DFT results

SiC in P3m1, neutral O interstitial, 40-atom cell, from the pure elements / SevenNet-0+D3(BJ) (machine-learned potential) / ΔE_f 0.5 eV
ordered InP0.25As0.75 in Amm2, neutral As-on-In antisite defect (AsIn) (next to 2 As and 2 P), 32-atom supercell, referenced to the pure elements / PET-MAD-S 1.6+D3(BJ) (machine-learned potential) / ΔE_f 2.0 eV
TaNbWC3 in I4mm, neutral W-on-Ta antisite, 30-atom cell, from the pure elements / DFT-r2SCAN (remark: doubtful: it includes the strain energy of another functional's geometry) / ΔE_f 1.8 eV
BiPdHf in I4mm, neutral Bi-on-Hf antisite defect (BiHf), 27-atom supercell, referenced to the pure elements / PET-OMat-S (machine-learned potential) / ΔE_f 0.7 eV
AlGa2As3 in P1, neutral vacant Ga site (VGa) (site 4 of 4), 24-atom supercell, referenced to the pure elements / DFT-r2SCAN (remark: doubtful: it includes the strain energy of another functional's geometry) / ΔE_f 3.9 eV
Si3CO8 in C2, neutral H interstitial, 24-atom cell, from the pure elements / PBE+D3(BJ) (remark: doubtful: it includes the strain energy of another functional's geometry) / ΔE_f 1.4 eV
ordered Sn0.25Ge0.75 in P3m1, neutral vacant Ge site (VGe) (site 3 of 6), tin-rich, 32 atoms/cell / DFT-PBEsol / ΔE_f 1.2 eV
TiBeB in P-6m2, neutral vacant Ti site (VTi), 24-atom supercell, referenced to the pure elements / DFT-PBE / ΔE_f 5.6 eV
Zr3Si3N8 in R3, neutral vacant N site (VN) (next to 3 Si), 28-atom supercell, referenced to the pure elements / DFT (LDA) (remark: doubtful: it includes the strain energy of another functional's geometry) / ΔE_f 5.2 eV
VTaN in P4/nmm, neutral vanadium-on-Ta antisite defect, 24-atom supercell, referenced to the pure elements / DFT-r2SCAN / ΔE_f 0.3 eV
Al8TaTi3 in Imm2, neutral vacant Al site (VAl) (site 4 of 8), 24-atom supercell, referenced to the pure elements / MS2 (remark: doubtful: it includes the strain energy of another functional's geometry) / ΔE_f 2.3 eV
AlGaInSb2As in Pm, neutral As-on-Sb antisite defect (AsSb) (site 2 of 4), 24-atom supercell, referenced to the pure elements / DFT (LDA) (remark: doubtful: it includes the strain energy of another functional's geometry) / ΔE_f -0.3 eV
HP3-silicon disulfide, neutral vacant S site (VS), silicon-rich, 24 atoms/cell / DFT-PBEsol / ΔE_f 1.3 eV
Mo2WTaP4 in Cm, neutral vacant P site (VP) (next to 3 Mo, 1 Ta and 2 W), 24-atom supercell, referenced to the pure elements / DFT (LDA) (remark: doubtful: it includes the strain energy of another functional's geometry) / ΔE_f 4.0 eV
tin carbide (SnC) in P6_3mc, neutral vacant C site (VC) (site 2 of 2), carbon-rich, 32 atoms/cell / DFT (LDA) (remark: doubtful: it includes the strain energy of another functional's geometry) / ΔE_f 0.3 eV
Pb2K in Fd-3m, neutral interstitial Pb (Pb(i)), potassium-rich, 24 atoms/cell / SCAN (remark: doubtful: it includes the strain energy of another functional's geometry) / ΔE_f 1.7 eV
Ga5BAs6 in Pmm2, neutral Ga vacancy (site 2 of 3), 24-atom cell, from the pure elements / PBE+D3 (remark: doubtful: it includes the strain energy of another functional's geometry) / ΔE_f 2.7 eV
β-Ti3Au in Pm-3n, neutral Ti-on-Au antisite, 32-atom cell, Ti-rich / DFT-r2SCAN / ΔE_f 0.8 eV
SnZnTi2 in Pmmm, neutral vacant Sn site (VSn), 32-atom supercell, referenced to the pure elements / DFT-r2SCAN (remark: doubtful: it includes the strain energy of another functional's geometry) / ΔE_f 2.0 eV
NbAs2 in I4/mmm, neutral Nb vacancy, 27-atom cell, Nb-rich / PBE+D3(BJ) / ΔE_f 2.6 eV
IrWO4 in Cmmm, neutral interstitial H atom (H(i)), 24-atom supercell, referenced to the pure elements / TPSS (remark: doubtful: it includes the strain energy of another functional's geometry) / ΔE_f 1.0 eV
SnGeO4 in Cmmm, neutral Ge vacancy, 24-atom cell, from the pure elements / LAK (remark: doubtful: it includes the strain energy of another functional's geometry) / ΔE_f 12.4 eV
TiNbCN in R3m, neutral C vacancy, 28-atom cell, from the pure elements / MACE-MPA-0 (machine-learned potential) / ΔE_f 0.8 eV
TiSiC2 in P6_3mc, neutral Si-on-C antisite defect (SiC) (next to 3 Si and 1 Ti), 32-atom supercell, referenced to the pure elements / DFT-PBE / ΔE_f 1.9 eV
InBi2SbTe6, neutral Sb-on-Te antisite defect (SbTe) (next to 1 Bi and 2 In) in a sheet, 20-atom supercell, referenced to the pure elements / PET-OMat-S (machine-learned potential) / ΔE_f 1.0 eV
A15 triniobium aluminide in Pm-3n, neutral Nb-on-Al antisite defect (NbAl), aluminum-rich, 32 atoms/cell / DFT-PBEsol / ΔE_f 0.6 eV
potassium tungstate (K2WO4) in C2/m, neutral vacant O site (VO) (site 1 of 3), 28-atom supercell, referenced to the pure elements / DFT-PBEsol / ΔE_f 4.9 eV
TiSnS4 in P-3m1, neutral S vacancy (next to 3 Ti), 24-atom cell, from the pure elements / PBE+D3(BJ) / ΔE_f 2.6 eV
BiNb6Sb in Pm-3, neutral vacant Nb site (VNb), 32-atom supercell, referenced to the pure elements / DFT-r2SCAN / ΔE_f 2.4 eV
NiSi3P4 in I-42m, neutral interstitial P (P(i)), 32-atom supercell, referenced to the pure elements / DFT-PBEsol / ΔE_f 2.5 eV
Laves phase Bi2Cs, neutral interstitial Bi (Bi(i)), cesium-rich, 24 atoms/cell / SevenNet-l3i5 (machine-learned potential) (remark: doubtful) / ΔE_f 1.4 eV
ordered Al0.75In0.25P in P-43m, neutral In-on-Al antisite defect (InAl), 32-atom supercell, referenced to the pure elements / PBE+D3(BJ) (remark: doubtful: it includes the strain energy of another functional's geometry) / ΔE_f 0.8 eV